HF on α-quartz SiO2(0001) with 9.7 geminal silanols per nm², coverage 0.70 per nm², intact
functional: ωB97M-V//r2SCAN+rVV10
remark: the same calculation in r2SCAN+rVV10 missed its lab check
adsorption energy E_ads (negative = exothermic): -0.46 eV

incoming Cl atom adsorbed on Ir(111) with 7.8 CO per nm² already on the surface, 1.03 nm² cell
functional: optB88-vdW//rev-vdW-DF2
remark: the same calculation in rev-vdW-DF2 missed its lab check on clean surfaces; the layer rearranges into a higher form than its reference, and a lower one may exist
E_ads (negative if bound): -2.81 eV
ΔE_ads relative to the clean surface (positive = weaker adsorption): 0.31 eV

Si2Cl6 adsorbed on amorphous Al2O3 with 7.2 F per nm², coverage 0.90 per nm², intact
functional: rev-vdW-DF2//r2SCAN+rVV10
remark: not checked against measurements; one small patch, and a learned potential made the glass; the surface is metastable, as it has a lower form
adsorption energy E_ads (negative = exothermic): -0.65 eV

MeOH adsorbed on Si(111), with one H on each top Si atom, coverage 0.87 per nm², intact
functional: HSE06-D3//r2SCAN+rVV10
remark: not checked against measurements
adsorption energy E_ads (negative = exothermic): -0.20 eV